CHCCHCHC* → CCHCHCC* + H* step on a η2-CuAl(001) slab with Al/Cu termination, Miller indices referred to axes b < c < a; optB88-vdW//rev-vdW-DF2 (remark: the same calculation in rev-vdW-DF2 missed its lab check); reaction barrier measured from the adsorbed reactant 1.23 eV
gaseous V(O)Et3, name: triethyloxovanadium; PBE0-D3(BJ)//ωB97X-D3(BJ) (remark: not checked against measurements); IE_v 9.06 eV; adiabatic ionization energy (rearranged cation) 6.26 eV; VEA 0.77 eV; adiabatic electron affinity 1.41 eV; VDE of the anion 1.85 eV